formula; space group; method; calculated smallest valence-to-conduction band gap at the same k-point [eV]
LiFeN (lithium iron nitride); P6_3mc; HSE06; 1.514